Within r2SCAN+rVV10, monoclinic Np₂YK₃S₆ [C2/m] is found to have a net magnetization of 0.7 Bohr magnetons per atom. hexagonal CoSc₆Sb₂ [P6̄2m] was studied in r2SCAN, where its net magnetization equals 0.4 Bohr magnetons per atom. tetragonal ZrGdSb [I4/mmm] was studied in r2SCAN+rVV10, where its net magnetization equals 2.6 Bohr magnetons per atom. monoclinic CsNiC₂O₆ [C2/c] was studied in r2SCAN+U, where its net magnetization equals 0.1 Bohr magnetons per atom.